Computed values

At the rev-vdW-DF2//r2SCAN+rVV10 level, the reaction O-H* + SnMe4 → O-SnMe3* + CH4 (first ligand exchange) on hydroxylated wurtzite ZnO(0001) (5.6 bridging OH nm⁻²) (1.08 nm² simulation cell) (remark: not checked against measurements; the polar slab has an unscreened field) shows an adsorption energy before reaction (negative if bound) of -0.38 eV, a reaction energy (from the separated reactants to the separated products) of -0.78 eV, a reaction energy (from the separated reactants to the separated products, at the best site found) of -0.91 eV, a reaction energy (from the separated reactants to the adsorbed products, before desorption) of -0.95 eV and a desorption energy of the gaseous product of 0.16 eV.
According to r2SCAN, an O atom (bonded to 1 In and 3 Ga; 3.73 Å from the defect) at interstitial H (charge -1; as a hydroxyl; nearest metals Ga at 2.4 Å, Ga at 2.5 Å, Ga at 2.5 Å, Ga at 2.8 Å and In at 2.9 Å) in amorphous In-Ga-O with In:Ga = 1:1 (remark: such values missed their lab check; a learned potential made the glass; it may ionize in a larger cell; metals trap two of the electrons, and in HSE06 such forms are almost never as stable as charge +1; includes a lasting rearrangement of the glass; the sign means little, as η is near 1) has a quadrupole coupling C_Q of ¹⁷O of 2.71 MHz and a field-gradient asymmetry η of 0.97.
At the B2GP-PLYP-D3(BJ)//ωB97X-D3(BJ) level, the gas-phase dissociative ionization e⁻ + IrCp(C4H6) → IrCp + 1,3-C4H6⁺ + 2 e⁻ (ligand: butadiene) (remark: not checked against measurements) shows a thermochemical threshold energy at 0 K of 13.82 eV.
According to r2SCAN+rVV10, one Sr atom on substrate-free monolayer 1H-WS2 with one vacant W site (remark: not checked against measurements; leaving the opening costs more) has a barrier to pass through the sheet from where it lands of 1.36 eV.
At the RPBE on rescaled r2SCAN geometries level, a free-standing 0.67 nm thick (010) film of NiSi in Pnma (4 atomic layers, with 3.5 H atoms/nm² adsorbed in an ordered layer on the top face) (remark: this method missed its lab check on elements' work functions) shows a work function (mean of the top and bottom faces) of 4.63 eV.
At the a collision-limit estimate on ωB97M(2)//PBE0-D3(BJ) level, the gas-phase reaction HfH(OMe)3 → Hf(OMe)3 + H (remark: not checked against measurements) shows a log10 of an upper bound on the high-pressure rate constant in s⁻¹ (200 °C) of -18.4, a log10 of an upper bound on the high-pressure rate constant in s⁻¹ (300 °C) of -11.9 and a log10 of an upper bound on the high-pressure rate constant in s⁻¹ (400 °C) of -7.4.
At the r2SCAN+rVV10//rev-vdW-DF2 level, β-zirconium diiodide (remark: not checked against measurements) shows a harmonic free energy of formation at 200 °C (from solid Zr and I2 gas at 1 bar) of -1.022 eV/atom, a harmonic free energy of formation at 300 °C (from solid Zr and I2 gas at 1 bar) of -0.964 eV/atom and a harmonic free energy of formation at 400 °C (from solid Zr and I2 gas at 1 bar) of -0.906 eV/atom.
At the scalar-relativistic PBE0 level, a pair of neutral Tc and La atoms in vacuum (lowest electronic state found, relative to the separated-atom limit) (remark: not checked against measurements) shows an interaction energy (0.8 Å apart) of 646.9 eV, an interaction energy (0.9 Å apart) of 406.9 eV, an interaction energy (1 Å apart) of 254.0 eV, an interaction energy (1.1 Å apart) of 156.4 eV, an interaction energy (1.2 Å apart) of 94.95 eV and an interaction energy (1.3 Å apart) of 56.52 eV.